DFT results

Pt6Si5 (P21/m), (100) surface by r2SCAN meta-GGA → γ_surf 1.52 J m⁻²
CaPdSi3 (I4mm, #107), (100) face by DFT (PBEsol) → workfunction 4.02 eV
InSbSi2Te6 (R3, #146), temperature: 600, bands: hse06, doping: 19 by Boltzmann transport at a constant relaxation time (r2SCAN's bands fitted to HSE06's, with spin-orbit coupling) → Seebeck coefficient at 600 K and an electron concentration of 10¹⁹ cm⁻³ in the constant relaxation time approximation -394 μV/K, conductivity effective mass m*c for 10¹⁹ cm⁻³ n-type doping at 600 K 0.41 m0, complexity factor at 600 K under 10¹⁹ cm⁻³ electron doping 4.2, peak thermoelectric power factor (PF) for electrons at 600 K with a constant relaxation time of 10 fs 28.6 μW/(cm K²), n-type PF_max (best axis, 600 K, τ = 10 fs) 41.1 μW/(cm K²), n-type PF_best/PF_worst at 600 K and the optimal doping for the best axis 10.9
YMg5Al9C10 (P1, #1) by HSE06 hybrid DFT → V/N 11.8 A^3/atom